crystal, system, method, remark, charge state of lowest formation energy over the whole Ge band gap [e]
V_O+NH defect near the interface of a GeO2 layer on Ge(001), "depth in a-GeO2 = 0.4 Å, relative to interface 1", DFT-r2SCAN, one site in one model; shallow levels aren't counted, 0.00
V_O near the HfO2/Ge(001) interface, "0.4 Å into the amorphous HfO2 from interface 1, the upper (001) face of Ge against HfO2, at a site bonded to 2 Ge + 1 Hf", HISS, one site in one model; shallow levels aren't counted, 0.00